Computed values

Formula & Symmetry & Functional & Computed band gap [eV] \\
\hline
ZrSc$_4$Mg & P4/mmm, no. 123 & HISS & 0.00 \\